Simulation summary

Task: estimate the r2SCAN result for ScHfRhZn (P4mm).
Answer: unscreened intraband plasma energy 4.33 eV, minimum principal-axis bare plasma energy ħω_p,min 3.74 eV, energy of the lowest plasmon mode 13.25 eV, −Re(ε)/Im(ε) at a wavelength of 633 nm 0.01, αs (opaque sample) 46 % and T_vis of a 10 nm film 27 %

Q: What does r2SCAN give for UFeGeN (P4/nmm)?
A: The plasma frequency is 2.74 eV, the rms electron group velocity at EF is 2.38 ×10⁵ m/s, the figure of merit ρ0λ is 16.8 ×10⁻¹⁶ Ω m², the minimum plasma energy ħω_p is 2.19 eV, the largest principal value of ωp is 2.98 eV and the ρλ product along the best axis is 14.6 ×10⁻¹⁶ Ω m².

Q: What does r2SCAN+rVV10 shifted to the HSE06 gap give for C16H16O14U (P-1, No. 2)?
A: The long-wavelength limit of the optical refractive index n∞ is 1.82, the high-frequency dielectric constant ε∞ is 3.30, the optical constant n at 589 nm is 1.88, the long-wavelength birefringence is 0.413, the Δn(589 nm) is 0.496 and the Abbe number (νd) is 16.

Task: estimate the r2SCAN+rVV10 result for BaPrAlSe4 (P21/m, No. 11).
Answer: formation energy per atom -1.89 eV atom⁻¹

Task: estimate the r2SCAN result for Ca3Au2In4 (C2/m, No. 12).
Answer: B0 52 GPa

Q: What does r2SCAN shifted to the HSE06 gap give for ordered Sr0.5Ca0.5Zr4P6O24 (P-1, No. 2)?
A: The refractive index nc at 589 nm is 1.67, the index of refraction for a-polarized light (589 nm) is 1.67 and the n (λ = 589 nm, E ⊥ ac) is 1.68.

Q: What does r2SCAN give for Fr2NaHgF6 (Fm-3m)?
A: The modulus of the Hg atomic spin moment with SO coupling is 0.29 Bohr magnetons and the net spin moment with SOC is 0.97 μB per formula unit.

Task: estimate the r2SCAN result for VPt4Zn3 (P4/mmm).
Answer: dNN(Pt–Zn) 2.65 Å and dNN(V–Pt) 2.70 Å